Simulation summary

Task: estimate the DFT (r2SCAN) result for a V_O^0 center in two-layer pseudowollastonite (monocalcium silicate) (8f position, fractional coordinates 0.11, 0.31, 0.75, oxygen-rich environment).
Answer: ΔE_f without atomic relaxation 6.56 eV and ΔM_net 0.0 μB